amorphous form of InGaZnO4, Ga atom (bonded to 4 O; 2.32 Å from the defect) at an O vacancy holding two H (charge +2; as one H on metal and a hydroxyl; the missing O was bonded to 3 In and 1 Ga; nearest metals In at 2.1 Å, In at 2.2 Å, Ga at 2.3 Å, In at 2.4 Å and Ga at 3.4 Å) by r2SCAN (remark: such values missed their lab check; a learned potential made the glass) -> nuclear quadrupole coupling constant C_Q of ⁷¹Ga -23.1 MHz, asymmetry parameter of the nuclear quadrupole interaction 0.58
(101)-oriented α-cristobalite SiO2 with a single-silanol surface concentration of 4.9 × 10¹⁴ cm⁻², N atom (in a molecule with no bond to the surface; bonded to 2 H and C; accepting an H bond from O, donating an H bond to O) of intact adsorbed (3-aminopropyl)triethoxysilane, coverage 0.61 per nm² by r²SCAN ΔSCF on r²SCAN+rVV10 geometries (remark: its lab check passed, but had no case like this) -> N 1s XPS binding energy referred to the vacuum level of the surface before adsorption and calibrated to a single measured peak 405.01 eV